According to HISS, the (110) surface of Gd2OS2 (P21/c) (10.6 Å film) has a highest spin moment of any atom of 6.937 μ_B.
According to HSE06, BaSrPtGe (R3m, No. 160) has a density of states within about 0.2 eV of the Fermi energy of 0.480 states/eV per atom and an average vF of 3.736 10⁵ m/s.